Calculations on a Zn atom (bonded to 4 O at 1.97 to 2.06 Å) in amorphous In-Zn oxide (In:Zn = 1:5) (defect-free, quenched sample 6) with r2SCAN (remark: such values missed their lab check; a learned potential made the glass) yield a C_Q(⁶⁷Zn) of 20.7 MHz and an asymmetry parameter η of the electric field gradient tensor of 0.66.